compound, symmetry, system, method, remark, theoretical shear strength at the first true-stress peak [GPa], engineering shear strain at peak shear stress [%], solute-induced relative change in the ideal shear strength (ISS) of the host [%]
GaN, P6_3mc, "ordered alloy with In substituting for 1 of 4 Ga atoms, wurtzite-type, uncharged Ga3InN4 cell with P3m1 symmetry, In ordered into full (0001) monolayers, shear plane (10-10), shear direction [-12-10], stress-free in all other components", RPBE, not checked against measurements; earlier instabilities weren't tested, 14.5, 28, -21.8